Relaxed structures from a DFT study of S on Zn's site at the Zn core of the 30° Shockley partial in ZnS (F-43m)

They can include metastable forms and reference structures, such as a clean host or a free molecule. Learned potentials proposed many of the starting structures, and made any amorphous part.

The defect in the perfect supercell (S289Zn287), relaxed in r2SCAN:
576
Lattice="19.8046 -18.672 0 19.8046 18.672 0 0 0 15.2456" pbc="T T T"
S 19.806 -16.336 0.001
Zn 22.007 -15.56 0.001
S 15.4 -13.224 0.001
S 21.998 -13.229 0.001
Zn 24.198 -12.452 0
Zn 17.601 -12.446 0.001
S 11.001 -10.116 0
S 17.596 -10.114 0.001
S 24.186 -10.122 0.003
Zn 13.201 -9.336 0
Zn 19.797 -9.336 0.001
S 13.201 -7.002 0
S 19.793 -7.003 0.001
S 26.353 -7.011 0.017
Zn 8.806 -6.225 0
Zn 15.401 -6.223 0
Zn 21.994 -6.227 0.001
S 8.806 -3.891 0
S 15.402 -3.889 0
S 22 -3.892 0.001
S 28.587 -3.914 0.002
S 35.233 -3.879 0.006
Zn 4.41 -3.112 0.001
Zn 11.005 -3.111 0
Zn 17.603 -3.112 0
Zn 24.203 -3.119 -0.001
Zn 30.756 -3.114 0.037
S 4.406 -0.78 0.001
S 11.004 -0.778 0
S 17.603 -0.777 0
S 24.204 -0.782 0
S 30.808 -0.779 0.001
S 37.421 -0.77 0.001
Zn 0.012 0.004 0.002
Zn 6.606 -0.002 0.001
Zn 13.204 0.001 0
Zn 19.805 -0.001 0
Zn 26.405 -0.006 0
Zn 33.01 0.006 0.002
S 6.601 2.33 0.001
S 13.203 2.335 0
S 19.805 2.333 0
S 26.406 2.329 0
S 33.006 2.338 0.002
Zn 8.802 3.108 0.001
Zn 15.403 3.111 0.001
Zn 22.006 3.109 0
Zn 28.605 3.109 -0.001
Zn 35.208 3.116 0.002
S 8.796 5.439 0
S 15.404 5.447 0.001
S 22.006 5.444 0
S 28.606 5.443 0
Zn 17.606 6.221 0.001
Zn 24.207 6.221 0
Zn 30.805 6.223 0
S 17.608 8.557 0.001
S 24.208 8.555 0
Zn 19.811 9.335 0.001
Zn 26.408 9.334 0
S 19.823 11.669 0.003
S 26.412 11.667 0
Zn 22.023 12.448 0.001
Zn 15.509 12.464 0.03
S 22.015 14.782 0.001
Zn 17.629 15.57 0.005
S 13.324 11.629 0.118
Zn 18.704 -15.56 1.906
S 18.699 -13.227 1.907
S 25.303 -13.227 1.906
Zn 14.3 -12.447 1.907
Zn 20.9 -12.449 1.907
S 14.299 -10.114 1.907
S 20.893 -10.116 1.908
S 27.498 -10.114 1.902
Zn 9.902 -9.337 1.905
Zn 16.499 -9.335 1.907
Zn 23.094 -9.338 1.907
Zn 29.7 -9.335 1.901
S 9.904 -7.004 1.905
S 16.497 -7.002 1.906
S 23.081 -7.005 1.913
S 29.68 -7.003 1.893
Zn 12.103 -6.223 1.905
Zn 18.697 -6.224 1.907
Zn 25.279 -6.228 1.915
Zn 31.853 -6.217 1.933
S 5.508 -3.891 1.907
S 12.104 -3.89 1.906
S 18.701 -3.89 1.906
S 25.296 -3.892 1.91
S 31.911 -3.891 1.904
Zn 7.708 -3.112 1.906
Zn 14.303 -3.111 1.905
Zn 20.902 -3.113 1.905
Zn 27.498 -3.122 1.902
Zn 34.117 -3.109 1.906
S 1.108 -0.776 1.908
S 7.705 -0.779 1.907
S 14.304 -0.776 1.906
S 20.903 -0.779 1.905
S 27.505 -0.784 1.906
S 34.11 -0.778 1.906
Zn 3.309 0.002 1.907
Zn 9.905 0 1.907
Zn 16.504 0.001 1.906
Zn 23.105 -0.003 1.905
Zn 29.702 0 1.907
Zn 36.312 0.001 1.906
S 3.302 2.334 1.907
S 9.903 2.333 1.907
S 16.504 2.335 1.906
S 23.105 2.331 1.905
S 29.706 2.332 1.906
S 36.307 2.334 1.906
Zn 5.503 3.113 1.906
Zn 12.102 3.114 1.906
Zn 18.705 3.11 1.905
Zn 25.306 3.108 1.905
Zn 31.905 3.113 1.908
S 12.1 5.448 1.904
S 18.706 5.445 1.906
S 25.306 5.442 1.905
S 31.905 5.446 1.907
Zn 7.698 6.226 1.904
Zn 14.301 6.22 1.909
Zn 20.907 6.221 1.906
Zn 27.506 6.221 1.905
S 14.306 8.559 1.906
S 20.909 8.556 1.906
S 27.507 8.555 1.905
Zn 16.512 9.332 1.909
Zn 23.11 9.334 1.906
S 16.558 11.665 1.94
S 23.116 11.668 1.907
Zn 25.315 12.447 1.906
Zn 18.749 12.452 1.92
S 18.721 14.784 1.91
Zn 20.921 15.564 1.908
S 19.805 -16.339 3.811
Zn 22.006 -15.559 3.811
S 15.4 -13.228 3.812
S 22.002 -13.227 3.812
Zn 17.6 -12.448 3.812
Zn 24.203 -12.447 3.811
S 11 -10.116 3.812
S 17.597 -10.115 3.812
S 24.199 -10.114 3.812
Zn 13.2 -9.336 3.812
Zn 19.797 -9.336 3.813
Zn 26.401 -9.337 3.809
S 13.2 -7.003 3.811
S 19.791 -7.003 3.814
S 26.396 -7.003 3.814
Zn 8.808 -6.224 3.811
Zn 15.399 -6.223 3.811
Zn 21.99 -6.224 3.817
Zn 28.597 -6.23 3.807
S 8.807 -3.891 3.811
S 15.401 -3.889 3.811
S 21.998 -3.89 3.813
S 28.604 -3.893 3.811
S 35.213 -3.89 3.812
Zn 4.411 -3.111 3.813
Zn 11.006 -3.111 3.811
Zn 17.602 -3.111 3.811
Zn 24.199 -3.113 3.813
Zn 30.8 -3.115 3.815
S 4.406 -0.778 3.813
S 11.005 -0.777 3.812
S 17.603 -0.777 3.811
S 24.203 -0.778 3.812
S 30.807 -0.781 3.811
S 37.411 -0.779 3.811
Zn 0.004 0 3.812
Zn 6.606 0.001 3.812
Zn 13.204 0.002 3.812
Zn 19.804 -0.001 3.811
Zn 26.405 -0.004 3.811
Zn 33.007 -0.001 3.812
S 6.603 2.334 3.812
S 13.203 2.336 3.812
S 19.805 2.333 3.811
S 26.405 2.33 3.811
S 33.006 2.332 3.812
Zn 8.803 3.114 3.811
Zn 15.403 3.112 3.812
Zn 22.006 3.109 3.811
Zn 28.604 3.109 3.812
Zn 35.207 3.111 3.812
S 8.8 5.447 3.811
S 15.404 5.447 3.813
S 22.006 5.443 3.811
S 28.605 5.443 3.812
Zn 11 6.225 3.811
Zn 17.606 6.22 3.813
Zn 24.207 6.22 3.811
Zn 30.805 6.223 3.812
S 10.998 8.559 3.81
S 17.609 8.554 3.815
S 24.209 8.554 3.811
Zn 13.197 9.333 3.812
Zn 19.811 9.331 3.813
Zn 26.409 9.334 3.811
S 13.205 11.671 3.808
S 19.829 11.666 3.824
S 26.414 11.667 3.811
Zn 15.41 12.449 3.814
Zn 22.026 12.448 3.816
S 22.016 14.781 3.814
Zn 17.611 15.56 3.812
Zn 18.704 -15.56 5.717
S 18.701 -13.227 5.717
S 25.304 -13.226 5.717
Zn 14.3 -12.449 5.717
Zn 20.902 -12.448 5.717
S 14.298 -10.116 5.717
S 20.899 -10.114 5.717
S 27.502 -10.113 5.717
Zn 9.902 -9.337 5.717
Zn 16.498 -9.336 5.717
Zn 23.1 -9.336 5.717
Zn 29.702 -9.336 5.717
S 9.904 -7.003 5.717
S 16.495 -7.003 5.717
S 23.096 -7.002 5.717
S 29.703 -7.001 5.718
Zn 12.103 -6.223 5.717
Zn 18.693 -6.223 5.717
Zn 25.297 -6.226 5.717
Zn 31.903 -6.229 5.717
S 5.51 -3.891 5.717
S 12.104 -3.89 5.717
S 18.699 -3.889 5.717
S 25.301 -3.891 5.717
S 31.909 -3.893 5.717
Zn 7.709 -3.111 5.717
Zn 14.303 -3.11 5.717
Zn 20.899 -3.111 5.717
Zn 27.502 -3.116 5.717
Zn 34.109 -3.112 5.717
S 1.104 -0.779 5.717
S 7.706 -0.777 5.717
S 14.304 -0.776 5.717
S 20.902 -0.777 5.717
S 27.505 -0.781 5.717
S 34.109 -0.779 5.717
Zn 3.305 0.001 5.717
Zn 9.906 0.002 5.717
Zn 16.504 0 5.717
Zn 23.103 -0.001 5.717
Zn 29.704 -0.003 5.717
Zn 36.31 0 5.717
S 3.301 2.334 5.717
S 9.903 2.336 5.717
S 16.504 2.335 5.718
S 23.104 2.333 5.717
S 29.706 2.33 5.717
S 36.308 2.333 5.717
Zn 5.502 3.113 5.717
Zn 12.103 3.115 5.717
Zn 18.705 3.109 5.717
Zn 25.305 3.108 5.717
Zn 31.905 3.11 5.717
S 12.101 5.449 5.718
S 18.707 5.443 5.718
S 25.306 5.442 5.717
S 31.904 5.444 5.717
Zn 7.7 6.226 5.717
Zn 14.301 6.225 5.718
Zn 20.908 6.219 5.717
Zn 27.506 6.221 5.717
S 14.303 8.561 5.718
S 20.911 8.553 5.717
S 27.507 8.555 5.717
Zn 16.506 9.334 5.718
Zn 23.112 9.332 5.717
S 16.509 11.668 5.718
S 23.124 11.666 5.717
Zn 18.712 12.447 5.717
Zn 25.321 12.448 5.717
S 18.71 14.78 5.717
Zn 20.912 15.559 5.717
S 19.805 -16.339 7.623
Zn 22.006 -15.559 7.623
S 15.4 -13.227 7.622
S 22.002 -13.227 7.623
Zn 17.6 -12.448 7.622
Zn 24.203 -12.447 7.623
S 11 -10.115 7.623
S 17.597 -10.115 7.622
S 24.199 -10.114 7.623
Zn 13.2 -9.336 7.623
Zn 19.797 -9.336 7.621
Zn 26.401 -9.337 7.626
S 13.2 -7.002 7.623
S 19.791 -7.003 7.62
S 26.396 -7.003 7.621
Zn 8.808 -6.224 7.623
Zn 15.399 -6.223 7.623
Zn 21.99 -6.224 7.618
Zn 28.597 -6.23 7.628
S 8.807 -3.891 7.623
S 15.401 -3.889 7.623
S 21.998 -3.89 7.621
S 28.603 -3.893 7.623
S 35.213 -3.89 7.622
Zn 4.411 -3.111 7.622
Zn 11.006 -3.111 7.623
Zn 17.602 -3.111 7.623
Zn 24.199 -3.113 7.621
Zn 30.8 -3.114 7.618
S 4.407 -0.778 7.622
S 11.005 -0.777 7.622
S 17.603 -0.777 7.623
S 24.203 -0.778 7.622
S 30.807 -0.781 7.623
S 37.411 -0.779 7.623
Zn 0.004 0.001 7.622
Zn 6.606 0.002 7.622
Zn 13.204 0.002 7.623
Zn 19.804 -0.001 7.624
Zn 26.404 -0.004 7.623
Zn 33.007 -0.001 7.622
S 6.603 2.335 7.622
S 13.203 2.336 7.623
S 19.805 2.333 7.624
S 26.405 2.33 7.623
S 33.006 2.332 7.622
Zn 8.803 3.114 7.623
Zn 15.403 3.112 7.623
Zn 22.006 3.109 7.624
Zn 28.604 3.11 7.622
Zn 35.207 3.112 7.622
S 8.8 5.447 7.624
S 15.404 5.447 7.622
S 22.007 5.443 7.624
S 28.605 5.443 7.622
Zn 10.999 6.226 7.624
Zn 17.606 6.22 7.622
Zn 24.207 6.22 7.623
Zn 30.805 6.223 7.622
S 10.998 8.56 7.625
S 17.609 8.554 7.62
S 24.209 8.554 7.624
Zn 13.196 9.333 7.623
Zn 19.811 9.332 7.621
Zn 26.409 9.334 7.623
S 13.205 11.671 7.628
S 19.829 11.666 7.611
S 26.414 11.667 7.624
Zn 15.41 12.449 7.621
Zn 22.026 12.448 7.618
S 22.016 14.781 7.621
Zn 17.611 15.56 7.622
Zn 18.704 -15.56 9.528
S 18.699 -13.227 9.528
S 25.303 -13.227 9.529
Zn 14.3 -12.447 9.527
Zn 20.9 -12.449 9.528
S 14.299 -10.114 9.528
S 20.893 -10.116 9.527
S 27.498 -10.114 9.532
Zn 9.902 -9.337 9.529
Zn 16.499 -9.335 9.528
Zn 23.094 -9.338 9.527
Zn 29.7 -9.335 9.534
S 9.904 -7.004 9.529
S 16.497 -7.002 9.528
S 23.081 -7.005 9.521
S 29.68 -7.003 9.542
Zn 12.103 -6.223 9.529
Zn 18.697 -6.224 9.528
Zn 25.279 -6.228 9.52
Zn 31.851 -6.215 9.5
S 5.508 -3.891 9.528
S 12.104 -3.89 9.529
S 18.701 -3.89 9.528
S 25.296 -3.892 9.524
S 31.91 -3.89 9.528
Zn 7.708 -3.112 9.528
Zn 14.303 -3.111 9.529
Zn 20.902 -3.113 9.529
Zn 27.498 -3.122 9.532
Zn 34.117 -3.109 9.528
S 1.108 -0.776 9.527
S 7.706 -0.779 9.528
S 14.304 -0.776 9.529
S 20.903 -0.779 9.529
S 27.505 -0.784 9.528
S 34.11 -0.778 9.528
Zn 3.309 0.002 9.527
Zn 9.905 0 9.528
Zn 16.504 0.001 9.529
Zn 23.105 -0.003 9.53
Zn 29.701 0 9.526
Zn 36.312 0.002 9.528
S 3.303 2.334 9.528
S 9.904 2.333 9.528
S 16.504 2.335 9.529
S 23.105 2.331 9.529
S 29.706 2.333 9.528
S 36.307 2.334 9.528
Zn 5.503 3.113 9.529
Zn 12.102 3.115 9.529
Zn 18.705 3.11 9.529
Zn 25.306 3.108 9.529
Zn 31.905 3.113 9.526
S 12.101 5.449 9.531
S 18.706 5.445 9.529
S 25.306 5.442 9.529
S 31.905 5.446 9.527
Zn 7.698 6.226 9.531
Zn 14.301 6.221 9.527
Zn 20.907 6.221 9.529
Zn 27.506 6.221 9.529
S 14.305 8.561 9.53
S 20.909 8.556 9.528
S 27.507 8.555 9.529
Zn 16.512 9.332 9.526
Zn 23.11 9.334 9.528
S 16.558 11.666 9.496
S 23.116 11.668 9.527
Zn 25.315 12.447 9.528
Zn 18.749 12.452 9.514
S 18.721 14.785 9.524
Zn 20.921 15.564 9.526
S 13.323 11.633 11.318
S 19.806 -16.336 11.433
Zn 22.007 -15.56 11.433
S 15.4 -13.223 11.433
S 21.998 -13.229 11.433
Zn 24.198 -12.452 11.434
Zn 17.601 -12.446 11.433
S 11.001 -10.116 11.434
S 17.596 -10.114 11.433
S 24.186 -10.121 11.432
Zn 13.201 -9.336 11.434
Zn 19.797 -9.336 11.433
Zn 26.387 -9.339 11.441
S 13.201 -7.002 11.434
S 19.793 -7.003 11.433
S 26.353 -7.011 11.418
Zn 8.806 -6.225 11.434
Zn 15.401 -6.223 11.434
Zn 21.994 -6.227 11.433
S 8.806 -3.891 11.434
S 15.402 -3.889 11.434
S 22 -3.892 11.434
S 28.587 -3.914 11.432
S 35.233 -3.878 11.428
Zn 4.41 -3.112 11.434
Zn 11.005 -3.111 11.434
Zn 17.603 -3.112 11.435
Zn 24.203 -3.118 11.436
Zn 30.755 -3.112 11.394
S 4.406 -0.78 11.433
S 11.004 -0.778 11.434
S 17.603 -0.777 11.435
S 24.204 -0.782 11.434
S 30.808 -0.777 11.432
S 37.421 -0.77 11.433
Zn 0.013 0.005 11.432
Zn 6.606 -0.002 11.434
Zn 13.204 0.001 11.434
Zn 19.805 -0.001 11.435
Zn 26.405 -0.006 11.434
Zn 33.01 0.006 11.432
S 6.601 2.33 11.434
S 13.203 2.335 11.434
S 19.805 2.333 11.435
S 26.406 2.329 11.434
S 33.006 2.338 11.432
Zn 8.802 3.108 11.433
Zn 15.403 3.111 11.434
Zn 22.006 3.109 11.435
Zn 28.605 3.109 11.435
Zn 35.208 3.116 11.433
S 8.796 5.439 11.434
S 15.404 5.447 11.433
S 22.006 5.444 11.435
S 28.606 5.443 11.434
Zn 10.992 6.226 11.437
Zn 17.606 6.221 11.434
Zn 24.207 6.221 11.434
Zn 30.805 6.223 11.434
S 10.976 8.556 11.448
S 17.609 8.557 11.434
S 24.208 8.555 11.434
Zn 13.171 9.275 11.443
Zn 19.811 9.335 11.433
Zn 26.408 9.334 11.434
S 19.823 11.669 11.431
S 26.412 11.667 11.434
Zn 22.023 12.448 11.434
Zn 15.511 12.465 11.405
S 22.015 14.782 11.433
Zn 17.63 15.571 11.429
Zn 28.571 -6.276 11.499
Zn 18.714 -15.549 13.34
S 18.702 -13.219 13.34
S 25.289 -13.242 13.34
Zn 14.3 -12.447 13.34
Zn 20.903 -12.446 13.34
S 14.299 -10.114 13.34
S 20.893 -10.114 13.34
S 27.463 -10.149 13.34
Zn 9.902 -9.337 13.34
Zn 16.499 -9.335 13.34
Zn 23.095 -9.338 13.34
Zn 29.635 -9.283 13.341
S 9.904 -7.004 13.34
S 16.498 -7.002 13.34
S 23.084 -7.006 13.34
S 29.632 -7.028 13.341
Zn 12.103 -6.224 13.34
Zn 18.698 -6.224 13.34
Zn 25.29 -6.238 13.34
S 32.663 -5.963 13.339
S 5.508 -3.892 13.34
S 12.104 -3.89 13.34
S 18.701 -3.89 13.34
S 25.3 -3.898 13.34
S 31.949 -3.713 13.337
Zn 7.707 -3.112 13.34
Zn 14.303 -3.111 13.34
Zn 20.903 -3.115 13.34
Zn 27.503 -3.122 13.34
Zn 34.189 -3.045 13.34
S 1.106 -0.779 13.34
S 7.705 -0.78 13.34
S 14.303 -0.777 13.34
S 20.904 -0.779 13.34
S 27.505 -0.785 13.34
S 34.139 -0.724 13.34
Zn 3.307 -0.003 13.34
Zn 9.905 0 13.34
Zn 16.504 0 13.34
Zn 23.105 -0.004 13.34
Zn 29.701 -0.003 13.34
Zn 36.34 0.03 13.34
S 3.297 2.328 13.34
S 9.903 2.332 13.34
S 16.504 2.335 13.34
S 23.105 2.331 13.34
S 29.707 2.33 13.34
S 36.317 2.356 13.34
Zn 5.498 3.102 13.34
Zn 12.102 3.113 13.34
Zn 18.705 3.111 13.34
Zn 25.306 3.108 13.34
Zn 31.906 3.112 13.34
S 12.1 5.446 13.34
S 18.705 5.446 13.34
S 25.306 5.442 13.34
S 31.905 5.445 13.34
Zn 7.683 6.206 13.34
Zn 14.301 6.214 13.34
Zn 20.907 6.222 13.34
Zn 27.506 6.221 13.34
S 14.309 8.556 13.34
S 20.908 8.557 13.34
S 27.507 8.555 13.34
Zn 16.515 9.336 13.34
Zn 23.11 9.334 13.34
S 16.536 11.67 13.34
S 23.116 11.668 13.34
Zn 18.736 12.45 13.34
Zn 25.315 12.447 13.34
S 18.717 14.784 13.34
Zn 20.918 15.561 13.34
Zn 26.387 -9.339 15.24
Zn 28.571 -6.276 15.182
Zn 10.992 6.225 15.244
S 10.976 8.555 15.232
Zn 13.172 9.274 15.239
